Calculated properties

Formula; Space group; System; Method; Remark; Result; experiment
B2 CoAl; Pm-3m; -; MACE-MPA-0 (machine-learned potential); -; "G_VRH 116.0 GPa; Hill-averaged Young's modulus 289.1 GPa; c11 307.1 GPa; c12 130.8 GPa; c44 139.5 GPa; VRH Poisson's ratio 0.246"; Young's modulus 300 GPa (B2, 250 K)
CNb2O2Ta; Cm; -; SevenNet-l3i5 (machine-learned potential); without LO-TO splitting; highest-frequency Γ mode without LO–TO splitting 662 cm^-1; -
Co3Ni2Pd2; R3m; -; DFT-LDA; -; "electronic density of states near the Fermi level (within about 0.2 eV) 1.380 states/eV per atom; spin polarization near E_F -72.05 %; largest on-site spin moment 1.749 μ_B"; -
As2LiMnSr; I-4m2; -; GGA-PBEsol; -; average volume per atom 19.6 Å3/atom; -
BaSrTi2O6; Fm-3m; -; GGA-PBEsol; -; heat of formation -3.24 eV per atom; -
Cu3PS4; Pm; -; PBE+D3; doubtful: it includes the strain energy of another functional's geometry; relative energy E_rel (reference: Pmn21 ordering) 118.5 meV per atom; -
CdMn2Te3; P3m1; [0001] axis strained by +2%, remaining dimensions unchanged; GGA-PBE; -; "mean nearest-neighbour (NN) spacing 2.940 Å; shortest center-to-vertex distance in the Cd coordination polyhedron 3.045 Å; longest center-to-vertex distance in the Cd coordination polyhedron 3.114 Å"; -
AlAs3GaIn; Cm; -; PET-MAD-S 1.6 (machine-learned potential); -; heat of formation -0.45 eV per atom; -
GaAl7N8; P3m1; -; GGA-PBE; -; m_e* 0.32 m_e; -
KSr3V4O12; P2; -; PBE+U; -; average volume per atom 11.9 Å3/atom; -
As2GaIn; P3m1; external pressure of 6 GPa; DFT-LDA; -; average volume per atom 23.2 Å3/atom; -
CaCd2O4Zn; P1; -; GGA-PBE; -; average volume per atom 16.0 Å3/atom; -